Computed values

CHCH₂CH₂C* → CCH₂CH₂C* + H* on Ru(0001); harmonic transition-state theory on optB88-vdW//rev-vdW-DF2 (remark: the same calculation in rev-vdW-DF2 missed its lab check on barriers); log₁₀ of the forward rate constant kf (s⁻¹) at 200 °C 12.4; log₁₀ of the forward rate constant kf (s⁻¹) at 300 °C 12.6; log₁₀ of the forward rate constant kf (s⁻¹) at 400 °C 12.7; log10 kb (s⁻¹ per site, unit coverages) at 300 °C 8.1
reaction Al(EtCp)(CH3)* → Al(EtCp)* + CH3* on Al/Ir-terminated IrAl(110); harmonic transition-state theory on RPBE//rev-vdW-DF2 (remark: close to its periodic image, so may depend on the cell's size; a lower path, on which other bonds change too, may exist; a much lower path may exist); log₁₀ of the forward rate constant kf (s⁻¹) at 200 °C -11.4; log₁₀ of the forward rate constant kf (s⁻¹) at 300 °C -7.4; log₁₀ of the forward rate constant kf (s⁻¹) at 400 °C -4.6; log10 kb (s⁻¹ per site, unit coverages) at 300 °C -10.3
reaction MoH2Cp2* + H* → MoHCp2* + H2* on Mo(110); harmonic transition-state theory on rev-vdW-DF2 (remark: this method missed its lab check on barriers; only an estimate, as no saddle converged); log10(kf/s⁻¹) at 200 °C, per site at unit coverages -2.7; log10(kf/s⁻¹) at 300 °C, per site at unit coverages 0.4; log10(kf/s⁻¹) at 400 °C, per site at unit coverages 2.7; log10 kb (s⁻¹ per site, unit coverages) at 300 °C -8.7
reaction Ir(acac)3* + O* → Ir(acac)2* + CH3C(O)2CHC(CH3)O* on Ir(211), acac: acetylacetonate; harmonic transition-state theory on RPBE//rev-vdW-DF2 (remark: the path may rise further; only an estimate, as no saddle converged; further bonds break past the saddle); log10(kf/s⁻¹) at 200 °C, per site at unit coverages -16.6; log10(kf/s⁻¹) at 300 °C, per site at unit coverages -11.6; log10(kf/s⁻¹) at 400 °C, per site at unit coverages -8.0; log10 kb (s⁻¹ per site, unit coverages) at 300 °C -21.3
the reaction Mo(NH2)* → Mo(NH)* + H* on Mo/N-terminated β-Mo2N(001); harmonic transition-state theory on r2SCAN+rVV10//rev-vdW-DF2 (remark: the same calculation in rev-vdW-DF2 missed its lab check on barriers); log₁₀ of the forward rate constant kf (s⁻¹) at 200 °C 0.2; log₁₀ of the forward rate constant kf (s⁻¹) at 300 °C 2.5; log₁₀ of the forward rate constant kf (s⁻¹) at 400 °C 4.1
elementary step CHNH₂* → NH₂* + CH* on CoSi(100) with mixed Co/Si termination; harmonic transition-state theory on rev-vdW-DF2 (remark: this method missed its lab check on barriers); log₁₀ of the forward rate constant kf (s⁻¹) at 200 °C 0.1; log₁₀ of the forward rate constant kf (s⁻¹) at 300 °C 2.5; log₁₀ of the forward rate constant kf (s⁻¹) at 400 °C 4.2; log10 kb (s⁻¹ per site, unit coverages) at 300 °C -1.4
the reaction AlHF2* → AlF2* + H* on Al-terminated Al3Ta(110); harmonic transition-state theory on RPBE//rev-vdW-DF2; log₁₀ of the forward rate constant kf (s⁻¹) at 200 °C 6.9; log₁₀ of the forward rate constant kf (s⁻¹) at 300 °C 8.1; log₁₀ of the forward rate constant kf (s⁻¹) at 400 °C 9.0; log10 of the reactive sticking probability at 300 °C 0.0
the reaction CH3* → CH2* + H* on Si-terminated C54-TiSi2(111); harmonic transition-state theory on optB88-vdW//rev-vdW-DF2 (remark: the same calculation in rev-vdW-DF2 missed its lab check on barriers); log₁₀ of the forward rate constant kf (s⁻¹) at 200 °C 4.3; log₁₀ of the forward rate constant kf (s⁻¹) at 300 °C 5.7; log₁₀ of the forward rate constant kf (s⁻¹) at 400 °C 6.8; log10 kb (s⁻¹ per site, unit coverages) at 300 °C 8.5